Simulation summary

Calculations on Ti2Se2S (Immm) with PBEsol yield a density of 5.19 g/cm³ and a states at Fermi level of 0.60 per eV per atom.
With r2SCAN+rVV10, we obtain for Ba2SbTe2F3 (P3m1) a density of 5.61 g/cm³, an energy above competing phases of 49 meV/atom and a cohesive energy of 4.50 eV/atom.
Calculations on CdHgLuLa (F-43m) with r2SCAN yield a density of 9.56 g/cm³, an energy above competing phases of 39 meV/atom, a cohesive energy of 2.86 eV/atom and a states at Fermi level of 0.78 per eV per atom.
Calculations on ZnCaLi2 (Fm-3m) with PBEsol yield a density of 2.43 g/cm³ and a states at Fermi level of 0.90 per eV per atom.
With r2SCAN, we obtain for BeZnF4 (I4_1/a) a density of 4.41 g/cm³ and a cohesive energy of 4.44 eV/atom.
With r2SCAN, we obtain for Ga2Mg (P6_3/mmc) a density of 4.94 g/cm³, an energy above competing phases of -6 meV/atom, a cohesive energy of 2.61 eV/atom and a states at Fermi level of 0.23 per eV per atom.
Calculations on Os2AlSi (P21) with r2SCAN yield a density of 13.30 g/cm³, an energy above competing phases of 78 meV/atom, a cohesive energy of 6.50 eV/atom and a states at Fermi level of 0.55 per eV per atom.
With r2SCAN+D4, we obtain for brannerite-type Ti2ThO6 a density of 6.11 g/cm³ and an energy above competing phases of 4 meV/atom. Measurements on it find a density of 6.08 g/cm³ (synthetic, solid-state reaction at 1610 C, X-ray diffraction).
With r2SCAN, we obtain for Ir2SnSe3 (P2_1) a density of 10.68 g/cm³, an energy above competing phases of 73 meV/atom, a cohesive energy of 4.54 eV/atom and a states at Fermi level of 0.12 per eV per atom.
With r2SCAN, we obtain for SrUO4 (R-3m) a density of 7.86 g/cm³, an energy above competing phases of -64 meV/atom and a cohesive energy of 6.55 eV/atom.
Calculations on BiAgTe2 (R-3m) with r2SCAN+rVV10 yield a density of 8.18 g/cm³, an energy above competing phases of 13 meV/atom, a cohesive energy of 2.87 eV/atom and a states at Fermi level of 0.04 per eV per atom. Experiment gives BiAgTe2 (room-temperature phase, hexagonal) a density of 8.3 g/cm³ (298 K, not thermodynamically stable, X-ray).
With r2SCAN+rVV10, we obtain for NaBP2O7 (Pcca) a density of 2.28 g/cm³, an energy above competing phases of 51 meV/atom and a cohesive energy of 5.57 eV/atom.